In4TaTi5 (space group P4/mmm, No. 123), neutral C interstitial, 40-atom supercell, referenced to the pure elements by r²SCAN+SOC (remark: doubtful: it includes the strain energy of another functional's geometry) -> E_f -2.22 eV
Ti2WHfO8 (space group Cmmm, No. 65), neutral Ti vacancy, 24-atom supercell, referenced to the pure elements by DFT-HSE06 (remark: doubtful: it includes the strain energy of another functional's geometry) -> E_f 3.68 eV
ordered Sn0.0625Ge0.6875Si0.25 (space group P1, No. 1), neutral Ge vacancy (site 4 of 11), 32-atom supercell, referenced to the pure elements by WC (remark: doubtful: it includes the strain energy of another functional's geometry) -> E_f 2.19 eV
Cd8S2Se5Te (space group Cm, No. 8), neutral Se vacancy (site 2 of 5), 32-atom supercell, referenced to the pure elements by DFT (LDA) (remark: doubtful: it includes the strain energy of another functional's geometry) -> E_f 3.21 eV
HgTl2F2 (space group I4/mmm), neutral Hg-on-Tl antisite, 25-atom cell, from the pure elements by DFT-r2SCAN -> E_f 1.81 eV
Ni3YSi3 (space group I4/mmm, No. 139), neutral Ni vacancy (5-fold site), 28-atom supercell, referenced to the pure elements by r²SCAN-L (remark: doubtful: it includes the strain energy of another functional's geometry) -> E_f 2.02 eV
Zn11AuSr (space group P-1, No. 2), neutral Zn vacancy (next to 10 Zn), 26-atom supercell, referenced to the pure elements by DFT-HSE06 (remark: doubtful: it includes the strain energy of another functional's geometry) -> E_f 0.77 eV
Li2KF3 (space group I4/mmm, No. 139), neutral Li vacancy, 54-atom supercell, referenced to the pure elements by DFT-HSE06 (remark: doubtful: it includes the strain energy of another functional's geometry) -> E_f 7.61 eV
InGa2AlP4 (space group I-4), neutral Al vacancy, 40-atom cell, from the pure elements by r²SCAN+D3(BJ) -> E_f 5.41 eV
Zn3Cd5Se6Te2 (space group R3m, No. 160), neutral Se vacancy (site 6 of 6), 48-atom supercell, referenced to the pure elements by r²SCAN+SOC (remark: doubtful: it includes the strain energy of another functional's geometry) -> E_f 3.16 eV
Ni5Ta (space group F-43m, No. 216), neutral Ni vacancy (16-fold site), 24-site supercell, μ_Ni at the Ni-rich limit by DFT (LDA) (remark: doubtful: it includes the strain energy of another functional's geometry) -> E_f 2.17 eV
Pd3RhCa4 (space group P4/mmm, No. 123), neutral Pd vacancy (site 1 of 3), 32-atom supercell, referenced to the pure elements by DFT-PBEsol -> E_f 0.83 eV